PBEsol run on SiGeO4 in Cmmm, orthorhombic finished: a-axis length = 6.062 angstrom, lattice constant b = 6.129 angstrom, unit-cell edge length c = 2.785 angstrom, ρ = 5.286 g/cc, mean nearest-neighbour (NN) spacing = 1.809 angstrom